crystal  space group  method  remark  result
Rb2Ag2CdHgSe4  C222  r²SCAN  -  shear modulus (Hill average) 10.12 GPa; Young's modulus (Hill average) 27.02 GPa; energy of mixing from RbAgHgSe2 and RbAgCdSe2 in the I-4m2 structure 0.836 meV/atom; Poisson's ratio (Hill average) 0.335; longitudinal speed of sound in a polycrystal 2.592 km/s; transverse speed of sound in a polycrystal 1.291 km/s
Mg3Au2In4  C2/m  MACE-MPA-0 (machine-learned potential)  doubtful: it relaxed to a cell whose proportions differ from the given one's by over 8%  shear modulus (Hill average) 8.73 GPa; Young's modulus (Hill average) 24.48 GPa; highest zone-centre vibration of the computed cell 239.0 cm⁻¹; Poisson's ratio (Hill average) 0.402; longitudinal speed of sound in a polycrystal 2.695 km/s; transverse speed of sound in a polycrystal 1.091 km/s
LaAgW2O8  I-4  PET-OMat-S (machine-learned potential)  -  shear modulus (Hill average) 15.96 GPa; Young's modulus (Hill average) 44.47 GPa; elastic constant C11 107.4 GPa; elastic constant C12 62.64 GPa; elastic constant C13 47.83 GPa; elastic constant C33 96.32 GPa
In2SiO5  P-1  GGA-PBEsol  -  shear modulus (Hill average) 60.76 GPa; Young's modulus (Hill average) 156.5 GPa; Poisson's ratio (Hill average) 0.288
TiPtCu4  F-43m  EAM (force field)  -  shear modulus (Hill average) 66.57 GPa; Young's modulus (Hill average) 176.1 GPa; elastic constant C11 238.7 GPa; elastic constant C12 129.4 GPa; elastic constant C44 75.96 GPa; Poisson's ratio (Hill average) 0.323
orthorhombic indium(II) sulfide  -  GGA-PBEsol  -  shear modulus (Hill average) 19.85 GPa; Young's modulus (Hill average) 49.60 GPa; Poisson's ratio (Hill average) 0.249; longitudinal speed of sound in a polycrystal 3.357 km/s; transverse speed of sound in a polycrystal 1.940 km/s; elastic Debye temperature 225.1 K
KLiTlSb  R3m  PET-OMAD-S (machine-learned potential)  -  shear modulus (Hill average) 10.34 GPa; Young's modulus (Hill average) 26.20 GPa; elastic constant C11 40.50 GPa; elastic constant C12 14.36 GPa; elastic constant C13 9.20 GPa; elastic constant C33 27.29 GPa
YSc2GaO  Cmcm  MACE-MPA-0 (machine-learned potential)  -  shear modulus (Hill average) 54.55 GPa; Young's modulus (Hill average) 136.6 GPa; highest zone-centre vibration of the computed cell 362.9 cm⁻¹; energy of mixing from Y3GaO and Sc3GaO in the Cmcm structure 40.77 meV/atom; Poisson's ratio (Hill average) 0.252; longitudinal speed of sound in a polycrystal 5.852 km/s